We ran r2SCAN on HSE06 geometries on a Mg(Al)-Ga(Al) pair in 2H-AlN (charge 0, spin 1/2, about Cs symmetry, nucleus: N with 3 Al at 1.88 to 1.89 Å and 1 Ga at 1.95 Å, 2.99 Å from the atom with the most spin) and found that its e²Qq/h (¹⁴N) is 1.46 MHz and its atomic spin population (Voronoi partitioning) is 0.071 electrons. We ran r2SCAN on HSE06 geometries on C on N's site next to C on N's site in BN (space group F-43m) (charge +1, spin 1/2, about C2v symmetry, nucleus: N with 4 B at 1.51 to 1.59 Å, 2.74 Å from the atom with the most spin, mean of 4 alike) and found that its e²Qq/h (¹⁴N) is 0.39 MHz and its atomic spin population (Voronoi partitioning) is 0.018 electrons.